DFT results

PBEsol at r2SCAN's lattice predicts that a defect pair of an oxygen interstitial and a hydrogen interstitial in 4H-SiC (P6$_{3}$mc, No. 186) (4H polytype, charge +1, Cs symmetry) has a length of the defect's H-C bond of 1.109 Å and a length of the defect's O-C bond of 1.412 Å.
RPBE at r2SCAN's lattice gives N on C's site next to interstitial H in C (Fd-3m) (charge 0, C3v symmetry) a length of the defect's H-C bond of 1.043 Å and a length of the defect's N-H bond of 1.294 Å.